Calculated properties

Mg2ZnAl [Cm] by r2SCAN → volume 18.5 Å3/atom
BaMg2As2 [Fddd] by r2SCAN+rVV10 shifted to the HSE06 gap → computed onset energy in excess of the band gap E_g 0.25 eV, direct absorption edge (α = 10 μm⁻¹) 2.49 eV, direct absorption coefficient at 589 nm 2.1 per μm, limiting efficiency of a 0.5-micrometre-thick solar cell based on the direct absorption spectrum 23.7 %
SrPtCuGa5 [Imm2] by r2SCAN → volume 18.3 Å3/atom
Mn2GaAl [P4/mmm] by r2SCAN → net spin moment 0.00 Bohr magnetons per atom
AgCd5Cl12 [C2/m] by HSE06 → computed E_g 1.65 eV
NaTlTcCl6 [P-31c] by r2SCAN+rVV10 → hull distance 63 meV atom⁻¹, cohesive energy of the solid 3.34 eV atom⁻¹, D_calc 3.51 g/cm3, formation enthalpy with spin-orbit coupling -1.323 eV atom⁻¹
Cu6MnCm4S10 [P-1] by r2SCAN → occupied Cm 5f band center relative to the VBM -3.21 eV, n(S 3p) per atom summed over filled states 4.8, DOS-weighted average of E − E_VBM over occupied S 3p states -3.64 eV
Sc3Pt2Ga [P4/mmm] by r2SCAN → real part of the dielectric function at 633 nm -4.7, ε″(633 nm) 13
Ca4As2N [I4/mmm] by r2SCAN → volume 23.3 Å3/atom
Sr2NiAuAs2 [P-6m2] by r2SCAN → shear modulus 35.2 GPa, elastic modulus (E) 90.0 GPa, Poisson's ratio 0.28, D_calc 6.88 g/cm3, bulk modulus 64.5 GPa, A^U 0.27
SrCu2ZnAl [Imm2] by r2SCAN → mean Bader charge on strontium atoms 1.36 e, mean Bader charge on copper atoms -0.74 e, mean Bader charge on zinc atoms -0.76 e, mean Bader charge on aluminum atoms 0.89 e
CaAg5Zn2 [Immm] by r2SCAN → real part of the dielectric function at 633 nm -19, ε″(633 nm) 7.5
ZrZnGa [Pnma] by r2SCAN → EFG V_zz (Zr) -8.09 ×10²¹ V/m², Zr-site field-gradient asymmetry parameter 0.03, magnitude of the Zr quadrupole coupling constant 34.4 MHz, highest Zr NQR frequency 10.3 MHz, EFG V_zz (Zn) 3.06 ×10²¹ V/m², Zn-site field-gradient asymmetry parameter 0.06
Fe6AlSi [P4/mmm] by r2SCAN → mean Bader charge on iron atoms -0.22 e, mean Bader charge on aluminum atoms 1.53 e, mean Bader charge on silicon atoms -0.23 e
CaTcCl6 [C2/m] by r2SCAN+rVV10 → mean combined spin moment of each Tc atom and the polarization it induces 3 μ_B
YInSi [Cmcm] by r2SCAN → resistivity–mean free path product along the worst axis 17.8 ×10⁻¹⁶ Ω m²